Calculated properties

Pb3CdS4 [Pmm2] by DFT (r2SCAN) → reciprocal of the direction-averaged inverse hole effective mass 0.147 m_0
Mg5SeTe4 [I-4] by PBEsol+D3 → electron band mass 0.17 m_0
Sn4SiGe3 [R3m] by r2SCAN-L → N(E) within ~0.2 eV of E_F 0.101 states/eV per atom
CrSbO4 [Cmmm] by r2SCAN+SOC → net magnetization 0.50 μ_B/atom
GaAl4N5 [I-4], +3% uniaxial strain along [110] by DFT (PBEsol) → computed smallest valence-to-conduction band gap at the same k-point 3.374 eV
Li8Se3SO16 [P2] by DFT (PBEsol) → cell volume per atom 11.7 A^3/atom
CaTiF6 [R-3] by DFT (PBEsol) → computed electronic band gap 4.89 eV
Mg4Pd3In [P4/mmm] by DFT (r2SCAN) → E_f -0.58 eV atom⁻¹
TiRuO3 [R3c] by LAK (remark: doubtful: it includes the strain energy of another functional's geometry) → E_f -2.36 eV atom⁻¹
In5GaP4Sb2 [Pmm2], (010) biaxial strain, ε = -0.8% by MACE-MPA-0 (machine-learned potential) → cell volume per atom 28.2 A^3/atom
CoWAs2 [P63/mmc], in the unit cell of CoWP2 by DFT (r2SCAN) → N(E) within ~0.2 eV of E_F 0.419 states/eV per atom
Sc3CoPt2 [P4/mmm] by DFT (PBEsol) → cell volume per atom 16.5 A^3/atom
Zr3TiO8 [P-43m], at 5 GPa by DFT (r2SCAN) (remark: doubtful: two programs disagree under PBEsol) → electron band mass 2.00 m_0
HfTe2 [P63/mmc] by PET-OMat-S (machine-learned potential) (remark: doubtful: it includes the strain energy of another functional's geometry) → E_f -0.70 eV atom⁻¹
Co2AgS4 [Fd-3m], at 5 GPa by vdW-DF-C09 → N(E) within ~0.4 eV of E_F 0.527 states/eV per atom
AcFeO6Br [P312], in the unit cell of AcFeO6I by hybrid DFT (HSE06) (remark: doubtful) → highest spin moment of any atom 2.050 μ_B